Calculated properties

adsorbed HCHO on Ru(10-15); RPBE//rev-vdW-DF2 (remark: the same calculation in rev-vdW-DF2 missed its lab check on binding energies); harmonic-oscillator adsorption free energy at 10 Pa, 200 °C: 0.04 eV; harmonic-oscillator adsorption free energy at 10 Pa, 300 °C: 0.28 eV; harmonic-oscillator adsorption free energy at 10 Pa, 400 °C: 0.53 eV
SiCl3F adsorbed on the Si-terminated (112) surface of tetragonal MoSi2; rev-vdW-DF2 (remark: this method missed its lab check on binding energies); harmonic-oscillator adsorption free energy at 10 Pa, 200 °C: 0.82 eV; harmonic-oscillator adsorption free energy at 10 Pa, 300 °C: 1.06 eV; harmonic-oscillator adsorption free energy at 10 Pa, 400 °C: 1.29 eV
adsorbed IrO2 on Ir(111); optB88-vdW//rev-vdW-DF2 (remark: the same calculation in rev-vdW-DF2 missed its lab check on binding energies); harmonic-oscillator adsorption free energy at 10 Pa, 200 °C: -2.72 eV; harmonic-oscillator adsorption free energy at 10 Pa, 300 °C: -2.44 eV; harmonic-oscillator adsorption free energy at 10 Pa, 400 °C: -2.17 eV
SiH3OC(CH3)(CHC(CH3)(O)) adsorbed on Mo(110); RPBE//rev-vdW-DF2 (remark: the same calculation in rev-vdW-DF2 missed its lab check on binding energies; a lower, chelated state may have been missed; some starts fell apart, so it may be short-lived); harmonic-oscillator adsorption free energy at 10 Pa, 200 °C: -0.88 eV; harmonic-oscillator adsorption free energy at 10 Pa, 300 °C: -0.56 eV; harmonic-oscillator adsorption free energy at 10 Pa, 400 °C: -0.24 eV
H2O adsorbed on Si-terminated NbSi2(10-12); r2SCAN+rVV10//rev-vdW-DF2 (remark: the same calculation in rev-vdW-DF2 missed its lab check on binding energies); harmonic-oscillator adsorption free energy at 10 Pa, 200 °C: 0.51 eV; harmonic-oscillator adsorption free energy at 10 Pa, 300 °C: 0.71 eV; harmonic-oscillator adsorption free energy at 10 Pa, 400 °C: 0.92 eV
Al(CH3CH(CH2)CH3)F2 adsorbed on Al/Ni-terminated NiAl(110); optB88-vdW//rev-vdW-DF2 (remark: the same calculation in rev-vdW-DF2 missed its lab check on binding energies); harmonic-oscillator adsorption free energy at 10 Pa, 200 °C: -0.60 eV; harmonic-oscillator adsorption free energy at 10 Pa, 300 °C: -0.32 eV; harmonic-oscillator adsorption free energy at 10 Pa, 400 °C: -0.04 eV
SiH3F adsorbed on the TiSi2 (131) facet terminated by silicon and titanium (C54 structure, a axis shortest, c axis longest); rev-vdW-DF2 (remark: this method missed its lab check on binding energies); harmonic-oscillator adsorption free energy at 10 Pa, 200 °C: -0.09 eV; harmonic-oscillator adsorption free energy at 10 Pa, 300 °C: 0.16 eV; harmonic-oscillator adsorption free energy at 10 Pa, 400 °C: 0.41 eV
C2H2 adsorbed on Ni/Si-terminated NiSi(010) (axes b < a < c); optB88-vdW//rev-vdW-DF2 (remark: the same calculation in rev-vdW-DF2 missed its lab check on binding energies); harmonic-oscillator adsorption free energy at 10 Pa, 200 °C: -1.40 eV; harmonic-oscillator adsorption free energy at 10 Pa, 300 °C: -1.14 eV; harmonic-oscillator adsorption free energy at 10 Pa, 400 °C: -0.88 eV
C2H4 adsorbed on Al-terminated γ-TiAl(110); r2SCAN+rVV10//rev-vdW-DF2 (remark: the same calculation in rev-vdW-DF2 missed its lab check on binding energies; the slab's lower magnetic state isn't used); harmonic-oscillator adsorption free energy at 10 Pa, 200 °C: 0.80 eV; harmonic-oscillator adsorption free energy at 10 Pa, 300 °C: 1.06 eV; harmonic-oscillator adsorption free energy at 10 Pa, 400 °C: 1.31 eV
surface-bound Al(C2H5)2Cl on aluminum-terminated θ-CuAl2(001); r2SCAN+rVV10//rev-vdW-DF2 (remark: the same calculation in rev-vdW-DF2 missed its lab check on binding energies); harmonic-oscillator adsorption free energy at 10 Pa, 200 °C: -0.26 eV; harmonic-oscillator adsorption free energy at 10 Pa, 300 °C: 0.01 eV; harmonic-oscillator adsorption free energy at 10 Pa, 400 °C: 0.28 eV
Al(N(CH3)2)2Cl surface species on the Al-terminated (110) facet of Al3Ta; rev-vdW-DF2 (remark: this method missed its lab check on binding energies); harmonic-oscillator adsorption free energy at 10 Pa, 200 °C: -1.52 eV; harmonic-oscillator adsorption free energy at 10 Pa, 300 °C: -1.20 eV; harmonic-oscillator adsorption free energy at 10 Pa, 400 °C: -0.88 eV
IrF3 adsorbed on Al/Ir-terminated IrAl(110); RPBE//rev-vdW-DF2 (remark: the same calculation in rev-vdW-DF2 missed its lab check on binding energies); harmonic-oscillator adsorption free energy at 10 Pa, 200 °C: -2.77 eV; harmonic-oscillator adsorption free energy at 10 Pa, 300 °C: -2.47 eV; harmonic-oscillator adsorption free energy at 10 Pa, 400 °C: -2.17 eV
CO on Si-terminated CoSi2(111); r2SCAN+rVV10//rev-vdW-DF2 (remark: the same calculation in rev-vdW-DF2 missed its lab check on binding energies); harmonic-oscillator adsorption free energy at 10 Pa, 200 °C: -0.57 eV; harmonic-oscillator adsorption free energy at 10 Pa, 300 °C: -0.33 eV; harmonic-oscillator adsorption free energy at 10 Pa, 400 °C: -0.10 eV
SiCl2 adsorbed on Si-terminated MnP-type RhSi(011) (axes b < a < c); optB88-vdW//rev-vdW-DF2 (remark: the same calculation in rev-vdW-DF2 missed its lab check on binding energies); harmonic-oscillator adsorption free energy at 10 Pa, 200 °C: -1.34 eV; harmonic-oscillator adsorption free energy at 10 Pa, 300 °C: -1.08 eV; harmonic-oscillator adsorption free energy at 10 Pa, 400 °C: -0.83 eV
Cl* on Si-terminated IrSi(011) (lattice axes b < a < c); rev-vdW-DF2 (remark: this method missed its lab check on binding energies); harmonic-oscillator adsorption free energy at 10 Pa, 200 °C: -2.66 eV; harmonic-oscillator adsorption free energy at 10 Pa, 300 °C: -2.46 eV; harmonic-oscillator adsorption free energy at 10 Pa, 400 °C: -2.26 eV
SiF3CH3 on Ni-terminated δ-Ni2Si(100), indexed with b < a < c; rev-vdW-DF2 (remark: this method missed its lab check on binding energies); harmonic-oscillator adsorption free energy at 10 Pa, 200 °C: 0.74 eV; harmonic-oscillator adsorption free energy at 10 Pa, 300 °C: 0.97 eV; harmonic-oscillator adsorption free energy at 10 Pa, 400 °C: 1.19 eV